{"compound": "ordered HfSSe0.25Te0.75", "space_group": "P1, #1", "system": "phosphorus replacing tellurium (PTe) (site 3 of 3), 1 in 6", "method": "optB88-vdW", "remark": "doubtful: the average over energy may be far from the value at the Fermi level itself, and can even change the other way", "mean density of states in a window of roughly ±0.4 eV centred on EF [states/eV per atom]": 0.202}
{"compound": "ordered In0.75Ga0.25Sb", "space_group": "C2, #5", "system": "selenium replacing antimony (SeSb) (site 1 of 2), 1 in 12", "method": "HSE", "mean density of states in a window of roughly ±0.4 eV centred on EF [states/eV per atom]": 0.350}
{"compound": "RbAmCO5", "space_group": "P63/mmc", "system": "Hf substituting for Am, 1 in 6", "method": "GGA-PBEsol", "remark": "doubtful", "mean density of states in a window of roughly ±0.4 eV centred on EF [states/eV per atom]": 0.394, "electron spin polarization in an energy window around EF [%]": 90.58}
{"compound": "HfZr5Al6", "space_group": "Ima2, #46", "system": "far pair", "method": "HISS", "mean density of states in a window of roughly ±0.4 eV centred on EF [states/eV per atom]": 0.479}